Relaxed structures from a DFT study of interstitial O near the interface of monoclinic HfO2(001) on amorphous SiO2

They can include metastable forms and reference structures, such as a clean host or a free molecule. Learned potentials proposed many of the starting structures, and made any amorphous part.

A periodic cell (Hf50O179Si39, charge -2), relaxed in r2SCAN:
268
Lattice="11.4649 0 0 0.1224 11.5557 0 0 0 26.6217" pbc="T T T"
O 0.548 4.021 0.028
O 10.522 1.795 0.091
O 1.024 6.653 0.077
O 5.621 7.522 0.129
O 3.443 11.233 0.078
O 2.889 8.51 0.165
O 7.965 8.843 0.164
O 6.103 4.231 0.286
O 2.773 2.218 0.472
O 9.68 5.252 0.525
O 0.613 9.264 0.516
O 7.455 0.203 0.705
Hf 5.674 11.356 0.76
Hf 3.959 6.801 0.886
Hf 9.972 8.99 0.972
Hf 0.8 2.213 1.213
Hf 7.752 4.492 1.216
Hf 9.142 0.783 1.41
Hf 4.726 3.208 1.389
Hf 0.164 5.581 1.563
Hf 2.43 10.038 1.569
O 3.484 4.803 1.665
Hf 6.761 7.873 1.701
O 1.204 0.285 1.768
O 8.322 2.688 1.76
O 5.848 9.67 1.918
O 10.632 7.338 1.981
O 5.364 6.412 2.288
O 5.498 1.44 2.39
O 7.889 6.153 2.422
O 10.152 10.687 2.399
O 0.908 3.746 2.53
O 3.351 8.371 2.623
O 10.83 1.74 2.735
O 8.63 8.694 2.697
O 6.328 3.988 2.797
O 3.896 10.983 2.751
O 1.633 6.278 2.851
O 3.546 2.829 3.223
O 8.229 0.609 3.32
O 10.368 5.129 3.255
O 1.263 9.726 3.28
Hf 2.627 4.615 3.619
Hf 0.346 11.549 3.635
Hf 7.146 2.305 3.684
Hf 9.476 6.977 3.686
Hf 4.908 9.333 3.791
O 6.306 7.856 3.885
Hf 3.995 1.037 4.015
Hf 10.867 3.367 4.133
Hf 6.213 5.786 4.057
Hf 1.796 7.917 4.126
Hf 8.67 10.306 4.071
O 1.947 0.785 4.406
O 6.651 10.307 4.4
O 8.863 3.068 4.487
O 4.271 5.355 4.525
O 11.224 7.598 4.552
O 10.558 10.562 5.048
O 5.863 1.344 5.059
O 1.318 3.646 5.091
O 8.213 5.938 5.1
O 3.672 8.23 5.191
O 11.157 1.477 5.336
O 6.592 3.774 5.369
O 2.034 6.112 5.441
O 8.942 8.419 5.363
O 4.365 10.72 5.358
O 3.597 2.046 5.913
O 1.373 8.986 5.927
O 10.499 4.385 5.964
O 8.305 11.281 5.972
O 5.926 6.519 6.099
Hf 1.6 1.753 6.26
Hf 8.457 4.098 6.293
Hf 10.846 8.64 6.309
Hf 6.297 11.012 6.284
Hf 3.91 6.353 6.384
Hf 9.915 0.441 6.692
Hf 5.318 2.775 6.694
Hf 7.661 7.351 6.706
Hf 3.11 9.659 6.733
Hf 0.766 5.075 6.76
O 6.663 9.125 7.045
O 2.134 11.459 7.047
O 8.956 2.258 7.116
O 4.334 4.524 7.16
O 11.302 6.87 7.225
O 10.884 10.298 7.647
O 6.218 1.083 7.667
O 1.647 3.371 7.716
O 8.567 5.683 7.757
O 3.992 7.97 7.791
O 4.778 10.548 7.941
O 0.1 1.314 7.955
O 7.008 3.661 7.985
O 9.338 8.221 8.018
O 2.436 5.933 8.059
O 8.845 0.116 8.539
O 2.003 9.316 8.518
O 4.275 2.439 8.559
O 11.145 4.728 8.63
O 6.666 7.06 8.685
Hf 7.913 1.9 8.874
Hf 5.664 8.821 8.913
Hf 1.084 11.128 8.862
Hf 3.312 4.213 8.968
Hf 10.219 6.539 9.031
Hf 4.705 0.611 9.275
Hf 9.383 9.851 9.325
Hf 0.158 2.914 9.356
Hf 7.098 5.229 9.399
Hf 2.489 7.569 9.439
O 2.706 0.257 9.681
O 7.39 9.57 9.697
O 9.635 2.467 9.869
O 5.091 4.915 9.859
O 0.517 7.133 9.91
O 11.256 10.13 10.207
O 6.592 0.849 10.251
O 2.014 3.176 10.315
O 8.949 5.404 10.404
O 4.423 7.743 10.404
O 0.453 1.001 10.547
O 7.323 3.311 10.525
O 5.135 10.236 10.511
O 2.817 5.604 10.643
O 9.677 7.93 10.732
O 4.317 1.619 11.089
O 2.103 8.862 11.115
O 8.965 10.96 11.14
O 11.247 3.893 11.265
Hf 2.311 1.211 11.521
O 6.709 6.133 11.54
Hf 9.208 3.654 11.57
Hf 4.708 5.938 11.613
Hf 7.056 10.469 11.578
Hf 0.109 8.27 11.692
Hf 6.133 2.208 11.776
Hf 10.745 11.541 11.819
Hf 3.846 9.478 11.891
Hf 1.554 4.594 12.023
Hf 8.416 7.042 12.352
O 7.522 8.767 12.361
O 3.026 11.157 12.379
O 5.003 3.854 12.49
O 1.455 6.896 12.565
O 11.005 9.85 12.721
O 9.638 1.658 12.798
O 7.199 0.677 12.876
O 2.531 2.891 12.854
O 7.605 3.084 13.044
O 3.995 7.748 13.026
O 9.356 4.942 13.1
O 5.462 10.502 13.085
O 0.684 0.669 13.152
O 10.486 7.083 13.175
O 3.289 5.413 13.27
Si 3.994 3.094 13.536
O 4.768 1.59 13.63
Si 8.244 1.714 13.633
Si 2.707 6.9 13.583
O 0.489 4.797 13.669
Si 10.594 5.595 13.934
Si 5.025 0.036 14.234
O 1.588 9.823 14.272
O 8.088 6.951 14.361
Si 0.823 11.292 14.458
O 3.884 3.532 15.048
O 2.276 7.396 15.074
O 3.934 11.001 15.093
O 10.785 11.043 15.076
O 8.191 1.68 15.263
O 6.133 0.228 15.39
O 10.412 5.396 15.545
Si 1.582 8.789 15.532
O 8.925 9.156 15.576
O 1.528 0.413 15.708
Si 8.23 7.68 15.767
O 11.493 8.637 15.937
Si 10.337 9.789 16.011
Si 6.885 1.374 16.222
Si 2.894 11.106 16.304
O 5.985 2.725 16.434
O 6.77 7.823 16.433
Si 4.595 3.576 16.479
O 2.411 9.589 16.693
O 4.778 5.149 16.79
O 9.06 6.939 16.985
Si 10.272 5.878 17.076
O 3.512 2.958 17.499
O 10.253 10.326 17.52
O 3.412 0.303 17.573
O 0.182 6.579 17.572
O 7.213 0.773 17.691
O 4.577 7.702 17.677
Si 6.093 8.3 17.802
Si 4.214 6.138 17.947
O 6.336 9.888 17.868
O 2.635 5.978 18.149
O 10.021 4.722 18.235
Si 3.077 1.68 18.369
O 1.502 1.697 18.699
Si 7.037 11.079 18.71
Si 1.218 6.385 18.788
Si 10.073 10.587 19.089
O 6.655 7.691 19.211
O 4.996 5.648 19.272
O 8.472 10.689 19.378
O 10.737 0.386 19.47
O 1.361 7.746 19.627
O 3.987 1.739 19.685
Si 10.711 4.407 19.706
O 0.654 5.212 19.746
Si 0.388 1.48 19.863
O 10.761 9.388 19.94
O 5.941 11.382 19.855
O 11.028 2.854 19.98
Si 6.15 6.425 20.091
O 7.399 5.454 20.352
Si 0.751 8.934 20.517
O 1.823 10.161 20.455
Si 4.831 0.797 20.685
O 9.8 4.871 20.959
O 1.192 1.029 21.216
O 5.865 1.719 21.493
O 5.462 6.81 21.512
O 3.687 0.011 21.555
Si 8.332 5.014 21.603
Si 2.203 11.26 21.605
O 5.244 4.183 21.994
O 0.6 8.482 22.063
O 7.766 3.578 22.167
Si 6.262 2.986 22.399
Si 5.032 5.68 22.601
O 8.282 6.176 22.742
O 1.727 10.62 23.03
O 3.533 5.8 23.112
Si 0.776 9.326 23.444
O 6.078 2.42 23.907
O 5.995 5.794 23.888
O 10.789 9.787 23.948
Si 7.379 6.581 24.065
O 10.105 0.659 24.32
O 1.678 4.642 24.31
O 7.12 8.144 24.284
O 11.243 2.927 24.396
O 8.277 10.347 24.532
O 3.574 1.318 24.59
Si 3.193 5.102 24.558
O 1.401 8.421 24.615
O 10.674 5.435 24.731
O 4.113 3.794 24.838
Si 9.799 10.72 24.816
Si 4.817 2.355 24.913
Si 0.318 4.312 25.054
Si 11.101 1.551 25.19
O 8.136 5.956 25.355
Si 7.253 9.368 25.373
O 1.133 0.968 25.597
O 3.446 6.087 25.744
O 5.958 10.244 25.738
Si 9.698 6.179 25.787
Si 2.753 0.998 25.962
O 10.094 7.709 25.962
Si 1.396 8.14 26.22
O 5.241 1.819 26.394
O 10.003 10.748 26.424

A periodic cell (Hf50O179Si39, charge -2), relaxed in r2SCAN:
268
Lattice="11.4649 0 0 0.1224 11.5557 0 0 0 26.6217" pbc="T T T"
O 10.573 1.791 0.089
O 0.573 4.04 0.076
O 2.93 8.568 0.141
O 7.976 8.83 0.081
O 3.502 11.256 0.072
O 6.176 4.112 0.223
O 1.19 6.68 0.178
O 2.807 2.224 0.482
O 9.7 5.258 0.532
O 0.637 9.275 0.496
O 7.511 0.21 0.59
Hf 5.726 11.393 0.687
O 5.444 6.894 0.971
Hf 10.05 8.993 0.968
Hf 3.514 6.683 1.113
Hf 7.776 4.471 1.174
Hf 0.839 2.212 1.253
Hf 9.168 0.781 1.388
Hf 4.773 3.155 1.363
Hf 0.206 5.542 1.622
Hf 2.459 10.059 1.571
O 8.348 2.677 1.736
O 3.565 4.739 1.692
Hf 6.863 7.991 1.656
O 1.237 0.279 1.759
O 5.858 9.706 1.839
O 10.684 7.323 1.966
O 5.535 1.395 2.313
O 7.797 6.145 2.395
O 10.174 10.677 2.368
O 0.99 3.724 2.589
O 3.348 8.338 2.605
O 10.847 1.719 2.721
O 6.321 4.006 2.737
O 8.672 8.667 2.681
O 1.78 6.243 2.786
O 3.897 10.938 2.782
O 10.393 5.102 3.226
O 8.194 0.568 3.256
O 3.673 2.81 3.295
O 1.29 9.707 3.273
O 6.148 7.718 3.554
Hf 0.367 11.523 3.646
Hf 7.145 2.285 3.651
Hf 9.53 6.962 3.685
Hf 2.773 4.547 3.838
Hf 4.89 9.32 3.768
Hf 3.998 0.984 4.07
Hf 6.355 5.719 4.059
O 4.35 5.823 4.055
Hf 8.684 10.302 4.08
Hf 10.907 3.323 4.151
Hf 1.839 7.872 4.152
O 1.95 0.795 4.378
O 8.873 3.02 4.445
O 6.673 10.144 4.408
O 11.25 7.557 4.529
O 5.892 1.362 5.008
O 8.271 5.941 5.039
O 10.572 10.529 5.025
O 1.3 3.584 5.135
O 3.698 8.23 5.191
O 11.167 1.431 5.316
O 6.603 3.856 5.286
O 8.964 8.4 5.344
O 4.398 10.678 5.345
O 2.039 6.115 5.412
O 3.782 4.227 5.779
O 10.513 4.368 5.927
O 1.38 8.925 5.922
O 8.3 11.294 5.908
O 3.629 1.716 6.034
O 5.992 6.574 5.961
Hf 1.615 1.699 6.307
Hf 8.498 4.035 6.259
Hf 4.014 6.225 6.326
Hf 10.874 8.588 6.325
Hf 6.281 11.015 6.294
Hf 5.156 2.988 6.626
Hf 9.931 0.392 6.682
Hf 7.699 7.361 6.721
Hf 0.805 5.025 6.777
Hf 3.123 9.6 6.752
O 2.054 11.357 7.008
O 9.023 2.21 7.09
O 6.695 9.14 7.072
O 11.294 6.82 7.212
O 6.179 1.048 7.646
O 8.512 5.643 7.638
O 10.873 10.238 7.636
O 1.644 3.313 7.747
O 7.062 3.519 7.835
O 4.963 4.938 7.778
O 3.985 7.902 7.792
O 4.753 10.517 7.926
O 0.089 1.262 7.952
O 2.461 5.827 8.036
O 9.326 8.171 8.023
O 8.807 0.042 8.481
O 4.274 2.531 8.505
O 2.004 9.274 8.519
O 11.097 4.683 8.582
O 6.656 7.048 8.658
Hf 7.897 1.831 8.823
Hf 5.641 8.797 8.924
Hf 1.074 11.08 8.863
Hf 10.157 6.482 9.035
Hf 3.358 4.274 9.083
Hf 6.808 5.093 9.118
Hf 4.69 0.643 9.207
Hf 9.357 9.815 9.343
Hf 0.144 2.891 9.352
Hf 2.478 7.522 9.452
O 2.682 0.309 9.61
O 7.373 9.506 9.748
O 9.605 2.439 9.863
O 0.477 7.094 9.888
O 6.547 0.848 10.218
O 5.093 4.765 10.225
O 8.74 5.392 10.234
O 11.23 10.102 10.196
O 1.98 3.203 10.339
O 7.253 3.297 10.383
O 4.422 7.727 10.433
O 0.437 0.993 10.545
O 5.104 10.249 10.48
O 2.79 5.637 10.675
O 9.652 7.884 10.751
O 4.286 1.674 11.035
O 2.08 8.821 11.092
O 8.94 11.008 11.088
O 11.187 3.979 11.201
Hf 9.124 3.793 11.421
Hf 2.295 1.22 11.499
Hf 7.021 10.531 11.559
Hf 6.086 2.302 11.709
Hf 11.537 8.263 11.687
Hf 10.593 0 11.826
Hf 4.713 5.953 11.815
O 6.621 6.295 11.937
Hf 3.83 9.454 11.864
Hf 1.503 4.61 12.029
O 2.983 11.129 12.303
Hf 8.369 7.165 12.476
O 7.621 8.947 12.486
O 1.407 6.889 12.573
O 4.989 3.824 12.687
O 10.977 9.854 12.709
O 7.099 0.763 12.828
O 2.479 2.897 12.843
O 9.629 1.555 12.863
O 7.654 3.128 12.901
O 9.314 5.045 13.005
O 0.691 0.669 13.14
O 3.917 7.776 13.079
O 5.422 10.481 13.059
O 10.485 7.146 13.246
O 3.226 5.429 13.348
Si 8.207 1.749 13.572
Si 3.911 3.019 13.605
Si 2.631 6.915 13.622
O 4.616 1.507 13.651
O 0.413 4.786 13.659
Si 10.538 5.622 13.919
Si 5.098 11.541 14.23
O 1.546 9.822 14.293
O 8.145 7.032 14.475
Si 0.816 11.31 14.453
O 3.707 3.441 15.116
O 2.191 7.4 15.113
O 3.934 10.878 15.111
O 10.782 11.079 15.088
O 8.087 1.77 15.204
O 6.102 0.217 15.363
O 10.325 5.378 15.529
Si 1.526 8.806 15.566
O 1.557 0.432 15.68
O 8.889 9.253 15.756
Si 8.266 7.739 15.885
O 11.442 8.674 15.995
Si 10.337 9.871 16.075
Si 6.82 1.394 16.18
Si 2.888 11.093 16.301
O 5.881 2.711 16.425
Si 4.497 3.565 16.498
O 6.793 7.799 16.527
O 2.353 9.605 16.731
O 4.721 5.146 16.754
Si 10.288 5.862 17.063
O 9.122 6.978 17.069
O 3.428 0.328 17.541
O 0.243 6.511 17.499
O 7.192 0.8 17.649
O 3.457 2.998 17.592
O 10.359 10.474 17.566
O 4.557 7.718 17.674
Si 6.058 8.344 17.83
O 6.28 9.934 17.839
Si 4.226 6.144 17.932
O 10.048 4.712 18.237
O 2.664 5.975 18.206
Si 3.044 1.663 18.383
O 1.469 1.606 18.714
Si 7.019 11.11 18.669
Si 1.227 6.402 18.765
Si 10.065 10.638 19.128
O 5.062 5.661 19.229
O 6.603 7.794 19.271
O 8.45 10.695 19.332
O 10.674 0.428 19.63
O 1.331 7.798 19.552
O 3.939 1.711 19.71
Si 10.739 4.425 19.708
O 0.651 5.274 19.768
O 5.951 11.407 19.844
Si 0.393 1.481 19.923
O 11.101 2.892 20.019
O 10.737 9.416 19.965
Si 6.149 6.478 20.092
O 7.421 5.54 20.355
O 1.815 10.185 20.449
Si 0.743 8.956 20.49
Si 4.829 0.794 20.683
O 9.809 4.873 20.953
O 1.228 1.042 21.265
O 5.854 1.744 21.474
O 5.436 6.829 21.511
Si 8.348 5.043 21.582
Si 2.228 11.256 21.615
O 3.839 11.538 21.574
O 5.205 4.207 21.983
O 0.633 8.463 22.033
O 7.742 3.62 22.134
Si 6.244 3.019 22.366
Si 5.037 5.701 22.605
O 8.348 6.193 22.74
O 1.771 10.586 23.034
O 3.569 5.866 23.186
Si 0.81 9.297 23.417
O 6.072 2.463 23.878
O 6.053 5.784 23.86
O 10.827 9.774 23.917
Si 7.427 6.582 24.037
O 10.177 0.668 24.304
O 7.125 8.142 24.263
O 11.341 2.931 24.419
O 1.732 4.719 24.404
O 8.334 10.372 24.45
O 3.563 1.38 24.566
Si 3.25 5.181 24.641
O 1.408 8.376 24.597
O 10.708 5.425 24.756
Si 9.858 10.729 24.778
Si 4.823 2.398 24.891
O 4.145 3.851 24.905
Si 0.368 4.322 25.094
Si 11.166 1.548 25.197
Si 7.311 9.413 25.281
O 8.163 5.996 25.36
O 1.178 0.937 25.602
O 5.983 10.205 25.672
O 3.529 6.182 25.812
Si 9.73 6.178 25.799
Si 2.792 1.014 25.959
O 10.167 7.697 25.97
Si 1.445 8.169 26.206
O 5.252 1.788 26.34
O 10.03 10.725 26.385

A periodic cell (Hf50O179Si39), relaxed in r2SCAN:
268
Lattice="11.4649 0 0 0.1224 11.5557 0 0 0 26.6217" pbc="T T T"
O 2.873 8.687 0.035
O 10.533 1.818 0.098
O 0.522 4.084 0.055
O 7.95 8.852 0.112
O 3.468 11.306 0.074
O 1.217 6.747 0.202
O 6.153 4.231 0.332
O 2.728 2.236 0.473
O 9.642 5.298 0.538
O 0.581 9.313 0.506
O 7.446 0.282 0.596
O 5.522 7.123 0.566
Hf 3.617 6.858 0.741
Hf 5.674 11.42 0.675
O 3.243 4.754 0.988
Hf 9.992 9.012 0.968
Hf 0.794 2.246 1.236
Hf 7.784 4.495 1.262
Hf 9.128 0.782 1.384
Hf 4.749 3.224 1.388
Hf 2.396 10.107 1.541
Hf 0.161 5.585 1.584
Hf 6.819 7.999 1.671
O 1.177 0.311 1.777
O 8.319 2.677 1.804
O 5.861 9.751 1.892
O 10.647 7.353 2.003
O 4.001 5.24 2.176
O 5.444 1.457 2.349
O 10.125 10.683 2.39
O 7.731 6.173 2.461
O 3.262 8.36 2.521
O 0.905 3.767 2.572
O 10.799 1.741 2.749
O 8.616 8.659 2.72
O 6.332 3.995 2.849
O 3.84 10.975 2.778
O 1.646 6.225 2.886
O 3.499 2.901 3.168
O 10.306 5.104 3.217
O 8.121 0.536 3.261
O 1.236 9.738 3.272
O 5.821 7.546 3.441
Hf 0.201 0.004 3.654
Hf 7.151 2.275 3.696
Hf 9.496 6.961 3.707
Hf 4.814 9.352 3.732
Hf 2.577 4.638 3.817
Hf 3.952 1.09 4
Hf 1.766 7.94 4.113
Hf 8.657 10.293 4.093
Hf 10.84 3.35 4.158
Hf 6.301 5.685 4.184
O 1.925 0.806 4.404
O 8.849 3.021 4.519
O 6.644 9.991 4.464
O 4.327 5.314 4.593
O 11.225 7.546 4.572
O 5.841 1.313 5.019
O 10.534 10.549 5.043
O 1.28 3.635 5.139
O 8.205 5.925 5.112
O 3.635 8.241 5.145
O 11.144 1.466 5.349
O 4.36 10.726 5.341
O 6.602 3.775 5.411
O 8.948 8.38 5.378
O 2.063 6.069 5.46
O 3.579 2.095 5.873
O 1.357 8.974 5.913
O 8.263 11.313 5.911
O 10.482 4.396 5.963
O 5.953 6.624 6.048
Hf 1.582 1.733 6.297
Hf 10.849 8.615 6.346
Hf 6.264 10.954 6.29
Hf 8.469 4.055 6.364
Hf 3.93 6.349 6.418
Hf 9.891 0.412 6.71
Hf 5.306 2.751 6.722
Hf 3.102 9.649 6.738
Hf 0.751 5.059 6.82
Hf 7.699 7.349 6.795
O 2.143 11.446 7.042
O 8.969 2.236 7.142
O 6.722 9.131 7.115
O 4.393 4.545 7.2
O 11.316 6.86 7.255
O 10.875 10.275 7.642
O 6.201 1.049 7.651
O 1.645 3.348 7.73
O 8.569 5.654 7.778
O 4.001 7.964 7.775
O 4.776 10.517 7.933
O 0.095 1.284 7.957
O 7.015 3.622 8.015
O 9.346 8.191 8.044
O 2.444 5.911 8.073
O 8.811 0.073 8.517
O 4.253 2.414 8.536
O 1.995 9.29 8.506
O 11.139 4.702 8.64
O 6.652 7.026 8.69
Hf 7.907 1.87 8.914
Hf 1.084 11.107 8.881
Hf 3.321 4.203 9.005
Hf 5.664 8.806 8.951
Hf 10.222 6.518 9.088
Hf 4.699 0.592 9.289
Hf 0.158 2.884 9.387
Hf 9.376 9.831 9.361
Hf 7.092 5.202 9.453
Hf 2.49 7.556 9.469
O 2.703 0.237 9.677
O 7.391 9.523 9.74
O 9.633 2.428 9.88
O 5.092 4.872 9.895
O 0.526 7.093 9.939
O 11.256 10.123 10.206
O 6.586 0.833 10.255
O 2.018 3.165 10.32
O 8.957 5.379 10.418
O 4.425 7.727 10.403
O 5.134 10.226 10.521
O 0.457 0.984 10.55
O 7.331 3.286 10.55
O 2.828 5.593 10.666
O 9.687 7.913 10.739
O 4.314 1.619 11.074
O 2.108 8.841 11.12
O 8.967 10.954 11.141
O 11.25 3.861 11.274
Hf 2.311 1.199 11.536
O 6.71 6.111 11.537
Hf 9.212 3.617 11.605
Hf 7.06 10.449 11.613
Hf 4.704 5.91 11.659
Hf 0.115 8.243 11.726
Hf 6.128 2.187 11.805
Hf 10.751 11.529 11.839
Hf 3.856 9.458 11.913
Hf 1.552 4.581 12.054
Hf 8.415 7.019 12.382
O 7.533 8.752 12.385
O 3.037 11.139 12.366
O 5.005 3.843 12.517
O 1.465 6.879 12.595
O 11.003 9.83 12.719
O 9.64 1.649 12.804
O 7.211 0.659 12.886
O 2.535 2.877 12.856
O 4.009 7.708 13.022
O 0.707 0.66 13.142
O 7.606 3.063 13.062
O 9.355 4.924 13.107
O 5.465 10.488 13.099
O 10.487 7.061 13.179
O 3.284 5.388 13.306
O 4.775 1.573 13.613
Si 3.99 3.075 13.56
Si 2.715 6.884 13.617
Si 8.251 1.696 13.656
O 0.478 4.774 13.679
Si 10.586 5.576 13.955
Si 5.037 0.028 14.254
O 1.604 9.831 14.277
O 8.094 6.92 14.364
Si 0.849 11.305 14.47
O 10.8 11.057 15.05
O 3.85 3.467 15.077
O 2.297 7.414 15.094
O 3.938 11.003 15.099
O 8.21 1.667 15.28
O 6.143 0.242 15.4
O 8.953 9.149 15.507
O 10.402 5.387 15.556
Si 1.599 8.81 15.552
O 1.546 0.433 15.712
Si 8.246 7.689 15.755
O 11.509 8.662 15.949
Si 10.34 9.805 15.986
Si 6.893 1.389 16.24
Si 2.912 11.131 16.324
O 6.007 2.752 16.413
O 6.781 7.867 16.392
Si 4.609 3.59 16.484
O 4.773 5.179 16.715
O 2.421 9.617 16.71
O 9.075 6.963 16.979
Si 10.277 5.889 17.086
O 10.2 10.36 17.48
O 3.443 0.344 17.573
O 3.569 3 17.559
O 0.203 6.575 17.555
O 7.199 0.801 17.713
O 4.598 7.722 17.654
Si 6.112 8.326 17.77
Si 4.238 6.153 17.902
O 6.345 9.912 17.86
O 2.665 5.992 18.137
O 10.02 4.743 18.248
Si 3.109 1.709 18.395
O 1.529 1.723 18.702
Si 7.039 11.093 18.722
Si 1.242 6.382 18.771
Si 10.07 10.607 19.056
O 5.061 5.635 19.194
O 6.711 7.692 19.153
O 10.761 0.39 19.435
O 8.477 10.713 19.385
O 1.373 7.742 19.615
O 4.001 1.74 19.725
Si 10.735 4.412 19.702
O 0.685 5.204 19.727
Si 0.401 1.488 19.846
O 10.768 9.391 19.875
O 5.945 11.372 19.875
O 11.032 2.856 19.973
Si 6.203 6.422 20.015
O 7.444 5.451 20.315
O 1.826 10.159 20.443
Si 0.745 8.94 20.471
Si 4.839 0.781 20.711
O 9.843 4.879 20.973
O 1.193 1.029 21.207
O 5.496 6.818 21.429
O 5.879 1.68 21.549
Si 8.361 5.013 21.574
Si 2.2 11.259 21.589
O 3.809 11.553 21.577
O 5.28 4.182 21.909
O 0.545 8.5 22.023
O 7.789 3.584 22.157
Si 6.281 2.996 22.373
Si 5.045 5.679 22.488
O 8.292 6.186 22.714
O 3.523 5.753 22.953
O 1.703 10.622 23.017
Si 0.724 9.348 23.387
O 5.969 5.827 23.814
O 6.051 2.535 23.917
O 10.748 9.827 23.921
Si 7.364 6.592 24.001
O 10.087 0.714 24.329
O 7.091 8.156 24.267
O 11.31 2.951 24.414
O 1.681 4.766 24.363
Si 3.208 5.232 24.464
O 8.255 10.405 24.49
O 3.545 1.44 24.582
O 1.295 8.411 24.573
O 10.661 5.451 24.753
Si 9.781 10.77 24.788
Si 4.786 2.482 24.904
O 4.096 3.937 24.91
Si 0.329 4.352 25.064
Si 11.115 1.573 25.19
O 8.114 6.015 25.327
Si 7.259 9.406 25.299
O 3.487 6.423 25.461
O 1.124 0.94 25.586
O 5.931 10.198 25.724
Si 9.665 6.196 25.777
Si 2.738 1.049 25.939
O 10.145 7.701 26
Si 1.362 8.229 26.169
O 5.216 1.895 26.379
O 9.964 10.757 26.407
